## boron nitride (F-43m, cubic), O_{N}-O_{N} associate, charge state 0, Cs symmetry
DFT-r2SCAN results
average O–B bond length (3 bonds) for the defect O atom closer to its nearest B: 1.479 Å
mean bond length d_O–B over 3 bonds of the defect O whose shortest bond to B is the longer of the two: 1.541 Å
net μ_spin: 0 Bohr magnetons